DFT results

Crystal, Case, Theory, Remark, Result, lab value
YPd3 on cadmium selenide (000-1), -, r2SCAN, -, γ_int 0.40 J m⁻², -
vanadium nitride on O-terminated diamond(100), -, r2SCAN with HSE06 band edges, this method failed its lab check, electron barrier height 3.32 eV; hole barrier height 1.97 eV, -
MgCu2-type ZrW2(111)/cubic indium antimonide (111)A junction, -, r2SCAN+rVV10, -, shortest film–substrate distance 2.82 Å; dipole potential step across the interface 1.10 eV, -
tungsten trioxide (−101) covered by rhodium(001), -, r2SCAN+rVV10 with HSE06 band edges, -, electron barrier height 0.07 eV, -
orthorhombic platinum monogermanide (001)/tetragonal bismuth oxyfluoride (001) junction, -, r2SCAN+rVV10, this method failed a lab check: work of separation, ideal work of separation (W_sep) 0.54 J m⁻², -
tetragonal FeNi(001)/tetragonal copper cadmium germanium selenide (001) junction, -, r2SCAN+rVV10, this method failed a lab check: work of separation, ideal work of separation (W_sep) 2.16 J m⁻², -
hafnium triselenide/hafnium diselenide van der Waals heterostructure, -, HSE06 with r2SCAN's spin-orbit shift, -, calculated energy gap of HfSe2 1.132 eV; calculated energy gap of HfSe3 1.053 eV, -
tetragonal palladium(II) selenide (001)/cubic indium phosphide (100) junction, -, r2SCAN+rVV10, -, ideal work of separation (W_sep) 1.31 J m⁻²; shortest film–substrate distance 2.25 Å; dipole potential step across the interface 0.78 eV, -
Cmc21 WP2(010) on Fm-3m YSb(100), -, r2SCAN+rVV10, -, ideal work of separation (W_sep) 0.93 J m⁻²; shortest film–substrate distance 2.49 Å; work function difference (WP2 minus YSb) 0.97 eV, -
cubic NbRuSb(110)/cubic titanium nickel tin (110) junction, -, r2SCAN+rVV10, -, ideal work of separation (W_sep) 4.42 J m⁻²; shortest film–substrate distance 2.53 Å; dipole potential step across the interface -0.11 eV, -
cubic scandium arsenide (100)/tetragonal rubidium tetrafluoroaluminate (001) junction, -, r2SCAN+rVV10, this method failed a lab check: work of separation, ideal work of separation (W_sep) 0.14 J m⁻², -
tetragonal BaNb7O9(001)/rhombohedral germanium telluride (11-20) junction, -, r2SCAN+rVV10, -, shortest film–substrate distance 2.85 Å; dipole potential step across the interface -1.40 eV, -
Ti2Pd3 on 3C-SiC(100), -, r2SCAN with HSE06 band edges, this method failed its lab check, electron barrier height 0.68 eV; hole barrier height 1.55 eV, -
"a-HfO2 covered by largely disordered AlPd, with 7 O/nm² at the interface", -, r2SCAN, a learned potential made the glass, work function of the separated electrode 5.288 eV, -
yttrium phosphate (100) covered by copper(111), -, r2SCAN+rVV10, this method failed a lab check: a work of adhesion's change between two substrates, separation work 0.74 J m⁻²; work of adhesion W_ad (at most 2γ_metal) 0.74 J m⁻²; equilibrium contact angle 127 deg, -
tetragonal cadmium silicon arsenide (101) deposited on titanium dioxide (110) [P42/mnm], -, r2SCAN+rVV10 with HSE06 band edges, -, band offset VBM(CdSiAs2) − VBM(TiO2) 2.62 eV; band offset CBM(CdSiAs2) − CBM(TiO2) 0.70 eV, -
"cubic gallium phosphide (110) deposited on tetragonal AlGaAs2(100) [zincblende (110)], coincidence cell 3", -, HSE06, this method missed its lab check, band offset VBM(GaP) − VBM(AlGaAs2) -0.25 eV; band offset CBM(GaP) − CBM(AlGaAs2) 0.20 eV, -
"a-HfO2 covered by crystalline Ti3Os, with 7 O/nm² at the interface", -, r2SCAN, a learned potential made the glass; this method failed its lab check, WF_eff 3.874 eV, -
Ir(111) on LaGaO3(100) (orthorhombic perovskite structure), -, r2SCAN+rVV10, -, interlayer distance at the interface 1.97 Å, -
amorphous SiO2/largely crystalline HfO2 with an oxide layer whose cations are 75% Mg and 25% Ge, -, r2SCAN, a learned potential made the glass, V_th shift -0.305 V; thickness increment Δt 1.769 Å; excess energy per cation over the crystalline oxide 0.135 eV, -
α-cristobalite-structured silica(001) covered by indium(101), -, r2SCAN+rVV10, -, interlayer distance at the interface 1.15 Å, -
P63/mmc La(0001) on I41/amd HfSiO4(101), -, r2SCAN+rVV10 with HSE06 band edges, this method failed a lab check: a barrier's change between two metals on one substrate, electron barrier height 2.31 eV; hole barrier height 4.98 eV, -
hexagonal PtSb(10-10)/cubic zinc sulfide (100) junction, -, r2SCAN+rVV10, -, shortest film–substrate distance 2.56 Å; dipole potential step across the interface -0.18 eV, -
Mo2C on β-Ga2O3(001), -, r2SCAN, -, γ_int 1.90 J m⁻², -
Ti5Si3(0001)/Si(111) contact with Sb dopant atoms on interfacial Si sites, impurity sheet density 1.95×10¹⁴ cm⁻², r2SCAN, the contact is strongly strained; the reference site may not be converged; a lone dopant may differ; an idealized interface; this method failed its lab check, segregation energy from bulk Si -1.08 eV; segregation energy E_seg from the Ti5Si3 interior -0.42 eV; transfer energy from bulk Si to bulk Ti5Si3 -0.65 eV, -
film of orthorhombic tungsten diphosphide (010) on zircon gadolinium vanadate (110), -, r2SCAN+rVV10 with HSE06 band edges, this method failed a lab check: a barrier's change between two metals on one substrate; 4f levels left out, electron barrier height 0.42 eV; hole barrier height 4.04 eV, -
cubic indium phosphide (110) deposited on cubic germanium(110), -, HSE06, -, band offset VBM(InP) − VBM(Ge) -0.86 eV, "the interface of Ge with InP: valence band offset 0.64 eV (Ge's edge is the higher, Ge overlayer on f substrate, photoemission)"
"a-HfSiO4 covered by crystalline AgTi, with 7 O/nm² at the interface", -, r2SCAN with HSE06 band edges, a learned potential made the glass; doubtful, hole barrier height 4.507 eV, -
YAg on O-terminated diamond(100), -, r2SCAN, -, γ_int -7.35 J m⁻², -
RuSb on 6H-SiC(000-1), -, r2SCAN with HSE06 band edges, this method failed its lab check, electron barrier height 1.20 eV; hole barrier height 1.71 eV, -
SnS on PtTe2, -, HSE06 with r2SCAN's spin-orbit shift, -, calculated energy gap of PtTe2 0.646 eV; calculated energy gap of SnS 2.126 eV, -
tetragonal zinc tin phosphide (110)/orthorhombic silver sulfate (011) junction, -, r2SCAN+rVV10, -, ideal work of separation (W_sep) 1.20 J m⁻²; shortest film–substrate distance 2.08 Å; dipole potential step across the interface 0.15 eV, -